Simulation summary

rev-vdW-DF2//r2SCAN+rVV10 run on α-AlF₃(011̄2), five-coordinated site, reaction Al* + 3 F* + NH3(g) → Al vacancy + AlF3(NH3)(g) at a top Al atom (originally bonded to 5 F), in-plane supercell area: 1.92 nm2 (remark: not checked against measurements) finished: net reaction energy per atom removed = 3.06 eV
rev-vdW-DF2//r2SCAN+rVV10 run on periodic bulk crystal of ZrF₄ [C2/c], etch reaction ZrF4(s) + 3 CF3COOH(g) → ZrF(CF3COO)3(g) + 3 HF(g) (remark: only r2SCAN+rVV10 has a lab check's verdict) finished: net reaction energy per atom removed = 2.63 eV